Computed values

Compound, System, Functional, Remark, Result
HCHO(a) → CH2(a) + O(a) on the Cu(111) facet, -, harmonic transition-state theory on RPBE//rev-vdW-DF2, -, "log10 of the reverse rate constant in s⁻¹ at 300 °C, per site at unit coverages 5.7; log10 of the reactive sticking coefficient at 300 °C -19.7"
amorphous In-Ga-Zn oxide (In:Ga:Zn = 2:1:1), "In atom (neighbours O at 2.09, 2.14, 2.16, 2.17, 2.25 and 2.30 Å; nearest metal Zn at 2.91 Å; 4.92 Å from the defect) at an O vacancy (charge +1; the missing O was bonded to 2 In and 1 Ga; nearest metals In at 2.0 Å, In at 2.1 Å, Ga at 2.8 Å, Zn at 3.7 Å and Ga at 3.8 Å)", LAK on r2SCAN geometries, not checked against measurements; a learned potential made the glass; the isotropic part lacks core polarization; this form is never the stable one in HSE06, ¹¹⁵In Fermi contact hyperfine coupling 17.3 MHz; principal ¹¹⁵In hyperfine coupling constant of least magnitude 16.3 MHz; ¹¹⁵In hyperfine coupling tensor principal component (intermediate in magnitude) 16.5 MHz; principal ¹¹⁵In hyperfine coupling constant of greatest magnitude 19.2 MHz